DFT results

Formula & Symmetry & System & Method & Remark & Result \\
\hline
ordered In$_{0.8}$Ga$_{0.2}$As$_{0.6}$Sb$_{0.4}$ & R3m & (11$\bar{2}$0) in-plane biaxial strain of +1.5% & r²SCAN+rVV10 & - & energy relative to the unstrained structure 3.924 meV/atom; ⟨σ$_{∥}$⟩ (tension positive) 1.474 GPa \\
RuTi$_{3}$ & Cmcm & - & DFT-PBEsol & - & lowest Γ-point phonon frequency excluding acoustic modes (imaginary reported as negative) 124.8 1/cm; electron-phonon coupling parameter 0.551; 300 K electron mean free path 3.405 nm \\
Cr7Ge & Pm-3 & -1% biaxial strain in the (001) plane & DFT (r2SCAN) & - & mean density of states in a window of roughly ±0.2 eV centred on E$_{F}$ 0.765 states/eV per atom; energy relative to the unstrained structure 4.129 meV/atom; ⟨σ$_{∥}$⟩ (tension positive) -5.829 GPa \\
ordered Mg$_{0.4}$Hg$_{0.6}$S$_{0.2}$Te$_{0.8}$ & R3m & - & PET-OMat-S (machine-learned potential) & - & atomic volume 33.9 A^3/atom \\
HfSiGe$_{2}$O$_{8}$ & Pmmm & - & DFT-PBEsol & - & CBM effective mass 0.34 m0 \\
Ti$_{5}$Zn & P$\bar{6}$m2 & - & DFT (r2SCAN) & - & formation energy per atom 0.00 eV/atom \\
SrPdH6 & R-3m & - & DFT (r2SCAN) & - & ε$_{s}$ 12.6 \\
AuYBa$_{2}$O$_{6}$ & Fm$\bar{3}$m & - & DFT (r2SCAN) & - & unit-cell parameter a 8.388 angstrom; calculated density 7.389 g/cc; mean nearest-neighbour (NN) spacing 2.210 angstrom \\
B$_{7}$NP$_{6}$ & I$\bar{4}$m2 & - & hybrid DFT (HSE06) & - & formation energy per atom -0.38 eV/atom \\
Ga$_{2}$Co & P4/mmm & (110) in-plane biaxial strain of -2% & hybrid DFT (HSE06) & - & calculated E$_{gap}$ 0.00 eV \\
GeSi$_{2}$ & I$\bar{4}$m2 & uniaxially strained by -2.4% along [001] & PBEsol on HSE06 bands + SOC & doubtful & mean mobility of electrons over crystal directions at room temperature 1910 cm² V⁻¹ s⁻¹; μ$_{n}$ (∥ stress, 300 K) 394.1 cm² V⁻¹ s⁻¹; mean transverse electron mobility (⊥ to the loading axis, 300 K) 2667 cm² V⁻¹ s⁻¹ \\
NbTiSb & I4mm & - & RPA@r²SCAN & - & formation energy per atom -0.40 eV/atom \\